First-principles data

Task: estimate the MACE-MPA-0 (machine-learned potential) result for IrAl3(100) in P42/mnm (d_slab = 9.8 Å).
Answer: specific surface energy 1.77 J m-2